B8 AlAs: calculated and measured properties

Bulk modulus
- calculated, PET-OMAD-S (machine-learned potential): 83.23 GPa
- calculated, r²SCAN+rVV10: 95 GPa
- calculated, r²SCAN: 93.06 GPa
- calculated, PBE+D3(BJ): 90.65 GPa
- calculated, MACE-MPA-0 (machine-learned potential): 81.24 GPa
- calculated, GGA-PBEsol: 90.25 GPa
- calculated, PET-MAD-S 1.6 (machine-learned potential): 89.82 GPa
- calculated, GGA-PBE: 82.99 GPa
- calculated, BLYP: 65.12 GPa
- calculated, DFT-LDA: 93.34 GPa
- measured: 73 GPa (NiAs type, high-pressure phase, extrapolated to zero pressure, EDXD)